Simulation summary

Q: What does HISS give for an N vacancy near the interface of SiO2 on Si3N4 (4.6 Å into the amorphous Si3N4 from interface 1, at a site bonded to 3 Si) (remark: one site in one model; the glass itself may hold the carrier; the same calculation in HSE06 missed its lab check)?
A: The (-1/-2) charge transition level above the VBM of amorphous Si3N4 is 4.51 eV.